DFT results

compound; space group; method; remark; mean radius of the first coordination shell around the oxygen site [Å]
K₂TeO₃; Cc; GGA-PBEsol; -; 1.893
Ba₂O₂Te; C2/m; r²SCAN; doubtful; 1.481